Computed values

amorphous phase of In-Ga-Zn-O with 10:1:1 cation stoichiometry, Zn atom (bonded to 5 O; to 4 O without the defect; 3.51 Å from the defect) at an O vacancy holding one H (charge -1; as H on metal; the missing O was bonded to 2 In and 1 Ga; nearest metals In at 1.6 Å, In at 2.1 Å, Ga at 2.4 Å, Zn at 3.6 Å and In at 3.9 Å) by LAK on r2SCAN geometries (remark: such values missed their lab check; a learned potential made the glass; it may ionize in a larger cell; metals trap two of the electrons, and in HSE06 such forms are almost never as stable as charge +1) => ⁶⁷Zn NQCC (C_Q) 17.0 MHz
zinc-blende AlP (F4̄3m), La at the Al position (La_Al), charge state q = 0 by HSE06 (partly with r2SCAN force constants) + T-matrix (remark: not checked against measurements; from a small supercell, whose images affect the defect strongly) => lowest resonant phonon-scattering frequency, sharp or broad, from the scattering phase shifts 1.3 THz
bare W(110), reaction MoO2Cl2 → MoOCl2* + O* (dissociative adsorption), 1.13 nm² cell by rev-vdW-DF2//r2SCAN+rVV10 (remark: r2SCAN+rVV10 missed its lab check on barriers; a barrierless path may exist; a higher saddle may lie on the way; a lower path may exist; a structure isn't fully relaxed; the saddle covers only a later part of the step; the saddle covers only part of the step) => reverse activation barrier E_a(rev) 0.15 eV
GaN, Pd at the Ga position (Pd_Ga), charge 0, spin 3/2, about C3v symmetry, nucleus: Ga with 4 N at 1.94 to 1.95 Å, 3.21 Å from the atom with the most spin, mean of 3 alike by r2SCAN on HSE06 geometries (remark: the isotropic part lacks core polarization; in a test radical the isotropic part was over 25% off the all-electron value) => ⁶⁹Ga isotropic hyperfine coupling -9.49 MHz, Ga-69 dipolar hyperfine constant A_dip (A∥ = A_iso + 2A_dip) 0.78 MHz
m-ZrO₂ (1̄11) slab in vacuum (P21/c, 6 cation layers), clean film with 1 Zn on the Zr sublattice and 1 O vacancy per cell (A = 44 Å²), Zn in the second-outermost cation layer by PBEsol on r2SCAN+rVV10 geometries (remark: not checked against measurements) => E_sol (wurtzite ZnO consumed, monoclinic ZrO₂ released) 1.621 eV per Zn, ΔE_vac(doped) − ΔE_vac(undoped) with ΔE_vac taken as dopant-side face minus far face -0.01 eV
Pd₂Si (P6̄2m), isolated [21̄1̄0] wire in vacuum, 0.96 nm in diameter,, Pd₂₂Si₁₁ per period, 33 atoms in total by r²SCAN (remark: not checked against measurements; partly reconstructed from the ideal cut) => energy ΔE above the bulk crystalline phase (T = 0 K) 0.632 eV/atom, energy relative to bulk, normalised to the nominal surface area (T = 0 K) 1.71 J m-2
P-doped 2H-WSe₂ (P63/mmc) with 2.08% of Se sites substituted (6.7×10²⁰ cm⁻³), layered crystal in bulk form, neutral dopant superlattice, r2SCAN+rVV10 cell parameters of the undoped host, SOC excluded by TASK on r2SCAN+rVV10 geometries (remark: not checked against measurements) => energy of the VBM above the Fermi level for the undoped host at the same hole concentration, assuming rigid bands 0.300 eV, N(E_F) of the undoped host with rigid bands at the same hole concentration 5.4e+21 per eV per cm³
amorphous ternary oxide containing indium and gallium in a mole ratio of 1 to 5, O atom (bonded to 3 Ga; 2.95 Å from the defect) at an O vacancy (charge 0; the missing O was bonded to 3 Ga; nearest metals Ga at 1.4 Å, Ga at 1.8 Å, Ga at 2.2 Å, Ga at 3.4 Å and Ga at 3.4 Å) by HSE06 on r2SCAN geometries (remark: such values missed their lab check; a learned potential made the glass) => NQCC C_Q for ¹⁷O 4.81 MHz
corundum (Al₂O₃), H–C complex (Hᵢ–C_O), spin-polarized, total moment 1 μB at charge state 0 and 0 μB at charge state -1 by HISS (remark: such values missed their lab check) => FWHM at 0 K of the luminescence from electron capture by a centre of charge 0 0.81 eV, emission bandwidth at 0 K for hole capture by a center of charge -1 0.73 eV
gas-phase insertion reaction of SiHCl with SiH(CH₃)₃ giving CH₃SiH(CH₃)SiHClCH₃ by PBE0-D3(BJ)//ωB97X-D3(BJ) (remark: the same calculation in ωB97M-V missed its lab check on activation energies) => H(TS) − H(separated reactants) at 298 K on the singlet (S = 0) surface 44.6 kJ/mol
Bi_1 on monolayer WS₂ by rev-vdW-DF2 (remark: the same calculation in r2SCAN+rVV10 missed its lab check on barriers; a closer site of lower spin may have been missed) => E_d (hopping, easiest direction) 0.025 eV
the reaction RhH(PF3)4* → RhH(PF3)3* + PF3* on Rh(111) precovered with 5.7 NH per nm², 1.57 nm² cell by harmonic transition-state theory on rev-vdW-DF2 (remark: this method missed its lab check on clean surfaces' barriers; an adsorbed state may be short-lived; may be too fast, as any rise to the separated fragments isn't counted) => log10 of the rate constant of the forward reaction in s⁻¹ at 200 °C 11.0, log10 of the rate constant of the forward reaction in s⁻¹ at 300 °C 11.3, log10 of the rate constant of the forward reaction in s⁻¹ at 400 °C 11.5
Ge/Al(100) (single adatom) by r2SCAN+rVV10 => d_TS(ad–Al), shortest, lowest-barrier hop 2.49 Å, elevation above the unadsorbed surface's outermost atom at the activated state of the easiest hop 1.91 Å, Hirshfeld spin moment (absolute value) of the diffusing adatom at the top of the lowest hopping barrier 0.00 Bohr magnetons
one H2S molecule on free-standing monolayer h-BN with a 13-atom hole (the three rings about one B) whose 9 rim atoms each carry one H, in its physisorption well by r2SCAN+rVV10 => longest intramolecular S-H bond length 1.343 Å, greatest distance by which a membrane atom is displaced 0.41 Å, total magnetic moment 0.00 Bohr magnetons
missing O atom near the interface of SiO₂ on a relaxed Si₀.₂₅Ge₀.₇₅(001) substrate, interface 2, depth 1.6 Å into a-SiO₂, 2 silicon neighbors by TASK (remark: one site in one model; one charge is only metastable; the same calculation in HSE06 missed its lab check) => (+2/+1) charge transition level above the VBM of Si₀.₂₅Ge₀.₇₅ -0.38 eV, (+2/0) charge transition level above the VBM of Si₀.₂₅Ge₀.₇₅ -1.61 eV, (+1/0) charge transition level above the VBM of Si₀.₂₅Ge₀.₇₅ -2.84 eV
amorphous GeSe2, reaction Se-Se + HCl → Se-Cl + H-Se of one molecule with one Se-Se bond, at one 2.35 Å bond picked as typical, with the attacked Se bonded to 1 Se and 1 Ge, and the leaving Se to 1 Se and 1 Ge at an angle of 99° to the bond by r2SCAN+rVV10 (remark: a learned potential made the glass; other bonds change too; rough, as the saddle's unstable mode wasn't resolved) => change in zero-point energy from the isolated gas molecule and empty glass to the transition state -0.01 eV